Calculated properties

According to r2SCAN+rVV10, the band of the N-H stretch of hydrogen-bonded NH2 bonded to Hf and Si (one mode per cell) at the reacting site after the step N-H* + HfCl4 → N-HfCl3* + HCl on β-phase Si3N4 (0001) surface with areal densities of 6.0 NH2/nm² and 6.0 NH/nm² (1.5 nm² supercell) (remark: such values missed their lab check in r2SCAN+rVV10; the product may have lower forms; rough for a hydrogen-bonded group) has an anharmonic wavenumber (Morse estimate) of 3144 cm-1.